model 2 of the a-HfO2/a-SiO2 interface with a nearby oxygen vacancy (1.2 Å into the amorphous SiO2 from interface 1, total charge 0, reaction: Si-Si + H2O → Si-OH + H-Si) was studied in RPBE (remark: one path at one site in one model; not checked against measurements), where its ΔEIS vs. neutral site + H2O(g) equals 0.10 eV, its transition-state energy relative to the isolated neutral site and gas-phase H2O equals 2.43 eV and its energy change from the isolated neutral site and gaseous H2O to the final state equals 0.59 eV.

Within r2SCAN+rVV10, an O vacancy near the interface of SiO2 on Si(001) (model 3) (5.7 Å into the amorphous SiO2 from interface 1, total charge 0, reaction: Si-Si + H2O → Si-OH + H-Si) (remark: one path at one site in one model; not checked against measurements) is found to have a ΔEIS vs. neutral site + H2O(g) of -0.57 eV, a transition-state energy relative to the isolated neutral site and gas-phase H2O of 0.78 eV and an energy change from the isolated neutral site and gaseous H2O to the final state of -2.32 eV.

the oxygen monovacancy in the near-interface region of HfO2/SiO2 on (001) Si0.75Ge0.25 under Si-matched in-plane strain (2.6 Å into the amorphous SiO2 from interface 1, the upper (001) face of Si0.75Ge0.25 against SiO2, total charge 0, reaction: among the atoms of Si-Si + H2O, a step that breaks Si-H and O-H and forms Si-H and O-H) was studied in RPBE (remark: one path at one site in one model; not checked against measurements), where its ΔEIS vs. neutral site + H2O(g) equals -1.95 eV and its energy change from the isolated neutral site and gaseous H2O to the final state equals -1.97 eV.

Within RPBE, V_O near the a-SiO2/1L-MoS2 interface (4.5 Å into the amorphous SiO2 from interface 1, total charge 0, reaction: Si-Si + H2O → Si-OH + H-Si) (remark: one path at one site in one model; may include a change elsewhere in the stack; the reactants have a lower arrangement; not checked against measurements) is found to have a ΔEIS vs. neutral site + H2O(g) of -0.10 eV.